Computed values

1. elementary step IrH(PF₃)* → Ir(PF₃)* + H* on the Si-terminated (011) surface of IrSi (axes b < a < c): rev-vdW-DF2 TS Ir···H distance (bond cleavage) 2.53 Å, imaginary frequency of the transition state (magnitude, rigid slab) 185 1/cm, net Bader charge of the adsorbate at the transition state -0.73 e, ΔZPE‡ (forward) -0.05 eV
2. the reaction IrH(PF3)3* → Ir(PF3)3* + H* on Ir(111): rev-vdW-DF2 TS Ir···H distance (bond cleavage) 2.18 Å, imaginary frequency of the transition state (magnitude, rigid slab) 144 1/cm, net Bader charge of the adsorbate at the transition state 0.18 e, ΔZPE‡ (forward) -0.01 eV